First-principles data

According to r2SCAN with HSE06 band edges, N on O's site in Ca2Al2O5 (Ima2) (site 8c at 0.14 0.06 0.48, in the growth that favours it most) (remark: further charges may be stable) has a defect formation energy at the valence band maximum (q = +3) of 0.82 eV, a defect formation energy at the valence band maximum (q = +2) of 0.67 eV, a defect formation energy at the valence band maximum (q = +1) of 1.50 eV, a defect formation energy at the valence band maximum (q = 0) of 2.23 eV and a defect formation energy at the valence band maximum (q = -1) of 4.25 eV. According to DFT-r2SCAN, the (101) YPt₂B₂C surface (I4/mmm, tetragonal) (terminated by half a plane of Y, with Pt beneath) has a surface energy per unit area of 1.7 J/m^2. According to DD-RSH-CAM, Sᵢ in chalcopyrite AgGaS₂ (I4̄2d, tetragonal) has a 300 K emission peak width (FWHM) for capture of a CBM electron by the +1 charge state of 0.37 eV. At the DFT-r2SCAN level, the (010) Pb₃ZrTi₂O₉ surface (Pmm2, orthorhombic) (ZrO₂-terminated, with PbO beneath, from the bulk band edges) shows an ionisation energy of 5.2 eV. According to r2SCAN with HSE06 band edges, Li on Ca's site in CaAl4O7 (C2/c) has a 300 K emission peak width (FWHM) for capture of a CBM electron by the 0 charge state of 0.77 eV. According to DFT-HSE06, the (Sc_Hf–W_Hf) defect complex in ordered Hf₀.₅Zr₀.₅O₂ (Pc, monoclinic) (ordered alloy structure) has a binding energy (EF = Ev + Eg/2, positive if bound) of 0.42 eV and a binding energy (neutral pair from neutral constituents, positive if bound) of 2.95 eV. According to r2SCAN with HSE06 band edges, Zn_Si in kesterite Ag₂ZnSiSe₄ (remark: further charges may be stable) has an unpaired-electron count n_unp at a net charge of 0 of 0.00, an unpaired-electron count n_unp at a net charge of -1 of 1 and an unpaired-electron count n_unp at a net charge of -2 of 0.00. At the r2SCAN with HSE06 band edges level, N on Se's site in Ca3SeS2 (P-3m1) shows a zero-phonon line energy E_ZPL for capture of an electron by the defect with charge 0 of 1.95 eV, a lattice reorganization energy λ (e⁻ capture, initial q = 0) of 0.89 eV, an avg. phonon energy (e⁻ capture at q = 0) of 26 meV, a lower limit of the Huang-Rhys parameter for electron capture at q = 0 of 35.0, a classical ΔEb for nonradiative electron capture at charge 0 of 0.31 eV and an emission maximum assuming radiative electron capture by a center of charge 0 of 1.05 eV.